First-principles data

With rev-vdW-DF2, we obtain for the band of the torsion of OH bonded to Si (one mode per cell) at the reacting site before the step O-HfBr3* + H → O-HfBr2* + HBr (earlier: HfBr4 binds at O-H and loses Br as HBr) on Q³ α-cristobalite SiO2(101) surface (4.9 SiOH nm⁻²) (1.6 nm² cell) (remark: such values missed their lab check in r2SCAN+rVV10) a vibrational frequency in the harmonic approximation of 475 1/cm.